compound  symmetry  system  theory  remark  E_form [eV/atom]
Zn2SSe  P3m1  -  r2SCAN  -  -0.90
ordered InSe0.75S0.25  #6  -  r2SCAN+D3(BJ)  doubtful: it includes the strain energy of another functional's geometry  -0.69
Fe2Cr3LiO8  #160  -  PBE+U  -  -2.15
LuSc2LaO6  #146  -  PBEsol  -  -3.57
Na2HCl  #166  -  PET-MAD-S 1.6 (machine-learned potential)  -  -1.15
HgMg2Ba3B3O9F3  #146  -  SevenNet-0 (machine-learned potential)  -  -2.73
PtSn2HfSe8  #12  -  PBEsol  -  -0.56
ordered BaZr0.5Ti0.5O3  #225  starting from the Fm-3m structure  revPBE  doubtful: it includes the strain energy of another functional's geometry  -2.99